Task: estimate the r2SCAN result for CGe2Mn2Y (P4/mmm) (spin-polarized, FM).
Answer: total magnetic moment per atom 0.82 μB per atom

Task: estimate the r2SCAN result for Co2FePt (Pmmm).
Answer: total magnetic moment per atom 1.74 μB per atom

Task: estimate the PBE result for PdFe5 (P-6m2) (on the lattice of PdNi5).
Answer: total magnetic moment per atom 2.21 μB per atom

Task: estimate the PBE result for AlCo (Pm-3m) (in the HfCo lattice).
Answer: total magnetic moment per atom 0.26 μB per atom

Q: What does PBEsol give for CoFe2Ni (I-4m2)?
A: The total magnetic moment per atom is 1.80 μB per atom.

Task: estimate the LDA result for CeCu2GeSi (I4mm) ((100)-plane biaxial strain: +1.6%).
Answer: total magnetic moment per atom 0.09 μB per atom

Task: estimate the PBEsol+U result for spinel CdCr2S4.
Answer: total magnetic moment per atom 0.86 μB per atom
Measurements on it find a saturation moment per atom of 0.793 μB (spinel, single crystal, 4.2 K, vapor transport grown).

Task: estimate the RPBE result for BaSrV2S6 (P-6m2).
Answer: total magnetic moment per atom 0.15 μB per atom